r2SCAN gives Fe2GaB2 (space group Cmmm, no. 65) a volume of 9.2 Å³ per atom.
PBEsol gives Ta3TiRu4 (space group Im-3m, no. 229) a volume of 15.2 Å³ per atom.
PBEsol gives V4CrMn (space group P4/mmm) a volume of 12.2 Å³ per atom.
MACE-MPA-0 (machine-learned potential) predicts that ErAgSi (space group P-62m, no. 189) has a volume of 19.7 Å³ per atom.
HSE06 predicts that BaSrCa2Te8 (space group P422, no. 89) has a volume of 34.1 Å³ per atom.
PBEsol gives LaNiSnSi (space group Cmcm, no. 63) a volume of 20.2 Å³ per atom.
r2SCAN gives KGaSe2 (space group C2/c, no. 15) a volume of 30.3 Å³ per atom.
PBEsol predicts that Ta3Mo5 (space group I4mm, no. 107) has a volume of 16.1 Å³ per atom.